Calculated properties

We ran optB86b-vdW+U on FrMnBr<sub>3</sub> (P6<sub>3</sub>/mmc, no. 194) (remark: not the ground state) and found that its largest local spin magnetic moment μ<sub>spin</sub> is 4.582 μB.
When Ga<sub>2</sub>Al<sub>2</sub>N<sub>3</sub>Sb (Cmm2, no. 35) is calculated with r²SCAN+D4 (remark: doubtful: it includes the strain energy of another functional's geometry), the enthalpy of formation is -0.38 eV atom⁻¹.
We ran DFT-LDA on Zn<sub>3</sub>S<sub>2</sub>Te (I-4m2, no. 119) and found that its m<sub>e</sub>* is 0.14 m_e.
We ran CHGNet 0.3.0 (machine-learned potential) on GdSbO<sub>4</sub> (P2/c, no. 13) and found that its cell volume per atom is 13.7 Å³/atom.
We ran r2SCAN meta-GGA on titania-II (Pbcn, no. 60) (-1.5% biaxial strain parallel to (001), zero out-of-plane strain) and found that its static dielectric constant is 54.2. Measurements on unstrained TiO2 (phase not stated) find a static permittivity of 100 (typical value).
When ordered In<sub>0.25</sub>Ga<sub>0.75</sub>Sb (R3m, no. 160) is calculated with DFT-LDA, the lowest ω<sub>opt</sub>(Γ) (< 0 if imaginary) is 31.52 1/cm.
When ordered Hg<sub>0.2</sub>Zn<sub>0.8</sub>Se<sub>0.2</sub>Te<sub>0.8</sub> (Cm, no. 8) (ε<sub>biax</sub> = +1.5% in the (001) plane) is calculated with HSE06 hybrid DFT (remark: without LO-TO splitting), the highest phonon wavenumber at q = 0 (without LO–TO splitting) is 201 1/cm.
When Ga<sub>2</sub>Al<sub>2</sub>N<sub>3</sub>P (P3m1, no. 156) (ε<sub>biax</sub> = -0.8% in the (0001) plane) is calculated with r2SCAN meta-GGA (remark: without LO-TO splitting), the highest phonon wavenumber at q = 0 (without LO–TO splitting) is 748 1/cm.
When CdScAsSe (R3m, no. 160) is calculated with DFT-LDA (remark: without LO-TO splitting), the highest phonon wavenumber at q = 0 (without LO–TO splitting) is 280 1/cm.
We ran DFT (PBEsol) on WRh2 (Immm) and found that its DOS near E<sub>F</sub> (about ±0.2 eV) is 0.978 states/eV per atom, its mean carrier speed at the Fermi energy is 3.964 10⁵ m/s, its VRH shear modulus G is 143.2 GPa, its aggregate Young's modulus Y (VRH) is 372.9 GPa, its Drude plasma energy ħω_p averaged over directions is 6.401 eV and its orientationally averaged ρλ figure of merit is 6.535 10⁻¹⁶ Ω m².
We ran DFT-LDA on Sc<sub>3</sub>NiAu<sub>2</sub> (P4/mmm, no. 123) and found that its DOS near E<sub>F</sub> (about ±0.2 eV) is 0.816 states/eV per atom.
We ran DFT (PBEsol) on Ru<sub>2</sub>IrNi<sub>2</sub>Al<sub>5</sub> (P4mm, no. 99) and found that its DOS near E<sub>F</sub> (about ±0.2 eV) is 0.429 states/eV per atom, its VRH shear modulus G is 108.0 GPa, its aggregate Young's modulus Y (VRH) is 275.4 GPa, its c<sub>11</sub> is 306.1 GPa, its c<sub>12</sub> is 159.5 GPa and its c<sub>13</sub> is 139.2 GPa.
We ran DFT (PBEsol) on MoNiRu (P-6m2, no. 187) and found that its enthalpy of formation is 0.15 eV atom⁻¹.
We ran r2SCAN meta-GGA on Ca2IrRhN2 (Pmmm) (on the lattice of Sr2IrRhN2) and found that its DOS near E<sub>F</sub> (about ±0.2 eV) is 0.326 states/eV per atom.
We ran r²SCAN+rVV10 on CrCdInF<sub>6</sub> (P312, no. 149) and found that its magnetic moment per atom is 0.33 μB/atom.
We ran HSE06 hybrid DFT on TiCo2Al3 (P4/mmm) and found that its calculated VBM–CBM gap is 0.00 eV.